TiRh4 in I4/m; PBEsol; bulk modulus: 261 GPa
MgZr3C in Pm-3m; HSE06; bulk modulus: 130 GPa
trigonal Si$_{3}$C in P31m, No. 157; PET-OMAD-S (machine-learned potential); bulk modulus: 133 GPa
AlMoTaTi3 in I4/mmm, No. 139; PET-MAD-S 1.6 (machine-learned potential); bulk modulus: 132 GPa